Simulation summary

| compound | space group | case | theory | remark | result |
|---|---|---|---|---|---|
| rhombohedral MnCN2 | #166 | S(N) defect, 1/16 substitution | r2SCAN | - | unit-cell edge length a 3.344 Å; unit cell dimension c 14.49 Å; mean shortest interatomic distance from the doping site 1.587 Å; volumetric strain based on volume per atom 2.650 % |
| tetragonal ZnIr2Cr(110) surface | #123 | 3.8 Å thick | vdW-DF-cx | - | work function Φ 4.77 eV |
| hexagonal Ru3Sc3Ge2Si | #189 | - | SevenNet-0 (machine-learned potential) | without LO-TO splitting | top zone-centre optical mode 369 cm^-1 |
| tetragonal OsK2O2Cl4(101) surface | #139 | 5.4 Å thick | PBEsol | - | conduction band minimum below the vacuum level 4.39 eV |